Mo substituting for Nb in Nb8Fe2PdSb4 (C2) (1 in 16) was studied in DFT-r2SCAN, where its ΔE_sub equals 0.73 eV.
Within DFT (LDA), Cd replacing Al (CdAl) (next to 8 Al and 4 W) in Al8AgWTi2 (P4mm) (1 in 16) is found to have a DOS near EF (about ±0.4 eV) of 0.560 states/eV per atom and a largest local spin magnetic moment μ_spin of 0.000 Bohr magnetons.
Ni3Pt2Co(0 1 0) (Cm) (6.6 Å film) was studied in HISS (remark: doubtful), where its spin polarization near the Fermi level equals 1.16 %.
Within r²SCAN+SOC, a neutral W vacancy (VW) in Mo3W (P2/m) (32-atom cell) is found to have a DOS near EF (about ±0.4 eV) of 0.553 states/eV per atom.
Within optB86b-vdW, S substituting for B in Mn2FeB2 (P4/mbm) (25% S) is found to have a DOS near EF (about ±0.4 eV) of 0.785 states/eV per atom, a spin polarization near the Fermi level of 7.26 %, a total spin moment ms of the cell of 12.78 Bohr magnetons and a largest local spin magnetic moment μ_spin of 2.496 Bohr magnetons.
Within DFT-PBEsol, a neutral Ba vacancy (VBa) in AlPd6Ba2B (C2/m) (30-atom cell, from the pure elements) is found to have an E_f of 3.35 eV.
A neutral W vacancy (VW) in Rh5W (P-62m) (36-atom cell) was studied in vdW-DF-cx, where its DOS near EF (about ±0.4 eV) equals 1.150 states/eV per atom.
Within r²SCAN+D3(BJ), N substituting for Se in 1T-VSe2 (P-3m1) (1 in 18) is found to have a DOS near EF (about ±0.4 eV) of 0.501 states/eV per atom, a spin polarization near the Fermi level of 73.70 %, a total spin moment ms of the cell of 8.881 Bohr magnetons and a largest local spin magnetic moment μ_spin of 1.405 Bohr magnetons.